Simulation summary

At the r2SCAN level, intermetallic HfZrPd (P4/nmm, #129) shows a Hf-site Vzz of 9.49 ×10²¹ V/m², an EFG asymmetry parameter η at the Hf site of 0.00, a modulus of the hafnium nuclear quadrupole coupling e²Qq/h of 774 MHz, a highest zero-field quadrupole resonance frequency of the Hf nuclei of 166 MHz, a Zr-site Vzz of 2.99 ×10²¹ V/m² and an EFG asymmetry parameter η at the Zr site of 0.00. According to r2SCAN, intermetallic YScCu4 (F-43m, #216) has an Y-site Vzz of 0.00 ×10²¹ V/m², a Sc-site Vzz of 0.00 ×10²¹ V/m², a Cu-site Vzz of -2.77 ×10²¹ V/m², an EFG asymmetry parameter η at the Cu site of 0.00, a modulus of the copper nuclear quadrupole coupling e²Qq/h of 14.7 MHz and a highest zero-field quadrupole resonance frequency of the Cu nuclei of 7.36 MHz. At the r²SCAN+rVV10 level, C12H8INO2 (Fdd2, #43) shows an O-site Vzz of -21.8 ×10²¹ V/m², an EFG asymmetry parameter η at the O site of 0.71, a modulus of the oxygen nuclear quadrupole coupling e²Qq/h of 13.5 MHz, a highest zero-field quadrupole resonance frequency of the O nuclei of 3.75 MHz, a N-site Vzz of -2.46 ×10²¹ V/m² and an EFG asymmetry parameter η at the N site of 0.18. According to r2SCAN, YMgGe (yttrium magnesium germanide) (Pnma, #62) has a Ge-site Vzz of 7.85 ×10²¹ V/m², an EFG asymmetry parameter η at the Ge site of 0.10, a modulus of the germanium nuclear quadrupole coupling e²Qq/h of 37.2 MHz and a highest zero-field quadrupole resonance frequency of the Ge nuclei of 6.19 MHz.